When Sc2SnN (11-20) [P6_3/mmc] (film thickness 8.2 Å) is calculated with HSE06 hybrid DFT, the vacuum work function is 3.2 eV. When the (001) surface of V4Rh [C2/m] (15.7 Å film) is calculated with r2SCAN meta-GGA, the vacuum work function is 3.9 eV. When Mg2Pd5Al (100) [Pbam] (film thickness 5.4 Å) is calculated with r²SCAN+SOC, the vacuum work function is 4.0 eV. We ran HSE06 hybrid DFT on the (010) surface of Ba2Au2Sn [Immm] (12.8 Å film) and found that its vacuum work function is 3.1 eV. We ran N12 on La3Al2Sn2 (010) [Immm] (film thickness 11.4 Å) and found that its vacuum work function is 3.1 eV. When PuPd2Si2 (100) [I4/mmm] (film thickness 4.0 Å) is calculated with r2SCAN meta-GGA (remark: not the ground state), the vacuum work function is 4.2 eV. When HfGe (010) [Cmcm] (film thickness 10.0 Å) is calculated with DFT (PBEsol), the vacuum work function is 3.8 eV. When BaCaSb (001) [P4/nmm] (film thickness 17.6 Å) is calculated with r²SCAN+SOC, the vacuum work function is 2.2 eV.